At the PBEsol on rescaled r2SCAN geometries level, S trapped at a vacancy of Ni in nickel monoaluminide (Pm-3m) (remark: not checked against measurements) shows a log10 of the vacancy-to-host-atom ratio at which half of the sulfur is trapped at 100 °C of -36.1, a log10 of the vacancy-to-host-atom ratio at which half of the sulfur is trapped at 400 °C of -20.1 and a log10 of the vacancy-to-host-atom ratio at which half of the sulfur is trapped at 800 °C of -12.6.
According to DFT (r2SCAN), S trapped at a vacancy of Al in scandium trialuminide (Pm-3m) (remark: not checked against measurements) has a log10 of the vacancy-to-host-atom ratio at which half of the sulfur is trapped at 100 °C of -40.3, a log10 of the vacancy-to-host-atom ratio at which half of the sulfur is trapped at 400 °C of -22.5 and a log10 of the vacancy-to-host-atom ratio at which half of the sulfur is trapped at 800 °C of -14.2.
According to PBEsol on rescaled r2SCAN geometries, S trapped at a vacancy in copper (Fm-3m) (remark: not checked against measurements) has a log10 of the vacancy-to-host-atom ratio at which half of the sulfur is trapped at 100 °C of -46.5, a log10 of the vacancy-to-host-atom ratio at which half of the sulfur is trapped at 400 °C of -26.3 and a log10 of the vacancy-to-host-atom ratio at which half of the sulfur is trapped at 800 °C of -16.9.
According to PBEsol on rescaled r2SCAN geometries, S trapped at a vacancy of Ru in RuSi (Pm-3m) (remark: not checked against measurements; the small cell strains the interstitial, raising its energy) has a log10 of the vacancy-to-host-atom ratio at which half of the sulfur is trapped at 100 °C of -52.7, a log10 of the vacancy-to-host-atom ratio at which half of the sulfur is trapped at 400 °C of -29.6 and a log10 of the vacancy-to-host-atom ratio at which half of the sulfur is trapped at 800 °C of -18.8.
According to RPBE on rescaled r2SCAN geometries, S trapped at a vacancy in palladium (Fm-3m) (remark: not checked against measurements; run without spin, though r2SCAN would give the crystal moments) has a log10 of the vacancy-to-host-atom ratio at which half of the sulfur is trapped at 100 °C of -16.6, a log10 of the vacancy-to-host-atom ratio at which half of the sulfur is trapped at 400 °C of -10.0 and a log10 of the vacancy-to-host-atom ratio at which half of the sulfur is trapped at 800 °C of -6.9.
At the RPBE on rescaled r2SCAN geometries level, S trapped at a vacancy of Ir in IrAl (Pm-3m) (remark: not checked against measurements; the real crystal is probably full of vacancies, unlike this ideal one; the small cell strains the interstitial, raising its energy) shows a log10 of the vacancy-to-host-atom ratio at which half of the sulfur is trapped at 100 °C of -45.8, a log10 of the vacancy-to-host-atom ratio at which half of the sulfur is trapped at 400 °C of -25.6 and a log10 of the vacancy-to-host-atom ratio at which half of the sulfur is trapped at 800 °C of -16.3.
According to r2SCAN+rVV10 on rescaled r2SCAN geometries, S trapped at a vacancy of Al in copper dialuminide (I4/mcm) (remark: not checked against measurements) has a log10 of the vacancy-to-host-atom ratio at which half of the sulfur is trapped at 100 °C of -19.8, a log10 of the vacancy-to-host-atom ratio at which half of the sulfur is trapped at 400 °C of -11.5 and a log10 of the vacancy-to-host-atom ratio at which half of the sulfur is trapped at 800 °C of -7.6.